Q: What does GGA-PBEsol give for In_Sb in hexagonal PSb₂Sc₆ (P6̄2m) (with 16.7% indium)?
A: The electronic density of states near the Fermi level (within about 0.4 eV) is 1.234 states/eV per atom.

Q: What does HSE06 give for the monoclinic LuO₄W(010) surface (P2/c) (thickness t = 11.0 Å) (remark: doubtful)?
A: The calculated band gap Eg is 0.37 eV.